{"compound": "rhombohedral NaN3", "system": "Na_i⁰ center, supercell size: 32 atoms, chemical potential limit: N-rich", "method": "HSE06 hybrid DFT", "remark": "doubtful: it includes the strain energy of another functional's geometry", "formation energy [eV]": 2.3}
{"compound": "YScInAl", "space_group": "P4mm, #99", "system": "Sc_Y⁰ center, supercell size: 32 atoms, reference: pure elements", "method": "DFT (PBEsol)", "formation energy [eV]": 0.2}
{"compound": "Pd3Au4Bi", "space_group": "I4/mmm", "system": "neutral Bi vacancy, 32-atom cell, from the pure elements", "method": "SOGGA", "remark": "doubtful: it includes the strain energy of another functional's geometry", "formation energy [eV]": 2.2}
{"compound": "LaYAuSi3", "space_group": "Fmmm", "system": "neutral Si interstitial, 24-atom cell, from the pure elements", "method": "PET-MAD-S 1.6 (machine-learned potential)", "formation energy [eV]": 2.0}
{"compound": "KLiZnTe2", "space_group": "I-4m2, #119", "system": "Te_Zn⁰ center, supercell size: 25 atoms, reference: pure elements", "method": "PET-OMat-S (machine-learned potential)", "formation energy [eV]": 2.0}
{"compound": "TiNbMoAl5", "space_group": "P4/mmm, #123", "system": "Al_Mo⁰ center, supercell size: 32 atoms, reference: pure elements", "method": "LAK", "remark": "doubtful: it includes the strain energy of another functional's geometry", "formation energy [eV]": -0.8}
{"compound": "Na16Ba6N", "space_group": "Im-3m, #229", "system": "Ba_i⁰ center, supercell size: 46 atoms, reference: pure elements", "method": "DFT-LDA", "remark": "doubtful: it includes the strain energy of another functional's geometry", "formation energy [eV]": 0.3}
{"compound": "Pd2OCl2", "space_group": "I41/amd, #141", "system": "Va_Cl⁰ center, supercell size: 30 atoms, reference: pure elements", "method": "r2SCAN meta-GGA", "formation energy [eV]": 2.6}
{"compound": "Hg2Zn2STe3", "space_group": "Cm", "system": "neutral Zn vacancy (next to 4 Te), 32-atom cell, from the pure elements", "method": "HSE06 hybrid DFT", "remark": "doubtful: it includes the strain energy of another functional's geometry", "formation energy [eV]": 3.0}
{"compound": "Zr3AgZn2", "space_group": "P4/mmm, #123", "system": "Ag_Zr⁰ center (13-fold site), supercell size: 24 atoms, reference: pure elements", "method": "SevenNet-0 (machine-learned potential)", "remark": "doubtful: it relaxed to a cell whose proportions differ from the given one's by over 8%", "formation energy [eV]": 0.3}
{"compound": "Hf2TiGe2", "space_group": "P4/mbm, #127", "system": "C_i⁰ center, supercell size: 30 atoms, reference: pure elements", "method": "r2SCAN meta-GGA", "formation energy [eV]": -1.5}
{"compound": "ordered Hf0.8Zr0.2S1.6Te0.4", "system": "Zr_Hf⁰ center (5-fold site) in a sheet, supercell size: 30 atoms, reference: pure elements", "method": "HSE06 hybrid DFT", "formation energy [eV]": 0.0}
{"compound": "MgPb2S2Se", "space_group": "P3m1, #156", "system": "Va_S⁰ center (next to 6 Pb), supercell size: 24 atoms, reference: pure elements", "method": "r2SCAN+rVV10", "formation energy [eV]": 2.5}
{"compound": "BaSrPtZn", "space_group": "R3m, #160", "system": "Ba_Sr⁰ center, supercell size: 28 atoms, reference: pure elements", "method": "SevenNet-l3i5 (machine-learned potential)", "formation energy [eV]": 0.0}
{"compound": "D019 Mg3Y", "system": "H_i⁰ center, supercell size: 24 atoms, chemical potential limit: Y-rich", "method": "DFT-LDA", "remark": "doubtful: it includes the strain energy of another functional's geometry", "formation energy [eV]": -0.8}
{"compound": "Pd3NiSb8", "space_group": "R-3, #148", "system": "Sb_Pd⁰ center, supercell size: 24 atoms, reference: pure elements", "method": "DFT (PBEsol)", "formation energy [eV]": 2.0}